First-principles data

formula & space group & case & functional & remark & electronic density of states near the Fermi level (within about 0.4 eV) [states/eV per atom] \\
\hline
alpha-Sn & Fd-3m & W substituting for Sn, 1 in 32 & HSE06 & doubtful: a missing or small moment may come from starting with too little spin, or none & 0.211 \\
Y$_{2}$Rh$_{3}$PdIn$_{2}$ & P3m1, No. 156 & neutral antisite Pd on the Y sublattice (next to 6 In, 1 Pd and 7 Rh), 32-atom simulation cell & r2SCAN+SOC & - & 0.622 \\
Ti$_{4}$Ru$_{5}$Al & P4/mmm, No. 123 & Hf replacing Ti (14-fold site), 25% Hf doping & OFR2 & - & 0.285 \\
La$_{8}$Sb$_{5}$S$_{3}$ & R-3m, No. 166 & - & r2SCAN+D3(BJ)-ATM & - & 0.377 \\
Bi2Sn3As6 & Cm & In substituting for Sn (site 1 of 3), 1 in 9 & HSE06 & - & 0.189 \\
HfNb2MoB4 & C2/m & - & PBEsol & - & 0.259 \\
Pd3Cu13 & Amm2 & neutral B interstitial, 32-atom cell & HSE06 & - & 0.200 \\
Co$_{2}$AlSi$_{2}$ & P-3m1, No. 164 & Nb replacing Co, 1 out of 12 & vdW-DF-C09 & - & 0.319 \\
Sc$_{2}$AgGa & Fm-3m, No. 225 & neutral antisite Sc on the Ga sublattice, 32-atom simulation cell & HSE06 & - & 0.581 \\
ZrTi3Fe4 & P4/mmm & neutral Zr-on-Fe antisite, 32-atom cell & PBEsol & doubtful & 0.638 \\
CaCu$_{3}$O$_{4}$ & Pm-3n, No. 223 & neutral O vacancy defect, 32-atom simulation cell & PBEsol & - & 0.390 \\
Sc$_{6}$N$_{5}$ & C2/m, No. 12 & neutral N vacancy defect (site 2 of 3), 33-atom simulation cell & PBEsol & - & 0.301 \\